Simulation summary

Compound, Symmetry, Theory, Result
MnRuGa2 intermetallic, "P4/mmm, #123", r²SCAN, mass density 8.99 g/cm^3; ΔE vs. competing phases 94 meV atom⁻¹; energy of cohesion 4.06 eV atom⁻¹; DOS at EF 0.33 per eV per atom
AuGaO2 (gold gallium oxide), "P63/mmc, #194", r²SCAN, mass density 10.31 g/cm^3; ΔE vs. competing phases 3 meV atom⁻¹; energy of cohesion 4.32 eV atom⁻¹